{"formula": "a Si vacancy near the interface of SiO2 on Si(111)", "case": "0.7 Å into the Si from interface 2, at a site bonded to 1 O + 3 Si", "xc": "TASK", "remark": "one site in one model; not converged with the cell's size; the same calculation in HSE06 missed its lab check", "defect level (0/-1) above E_V of silicon [eV]": 0.73}
{"formula": "near-interfacial V_Si center in a Si₄O₅N₂-on-Si(001) stack", "case": "distance from interface 1 into the Si: 3.4 Å", "xc": "HSE06", "remark": "one site in one model; a nearby site is lower; a lower state of another sort isn't counted; this method missed its lab check", "defect level (-1/-2) above E_V of silicon [eV]": 1.13}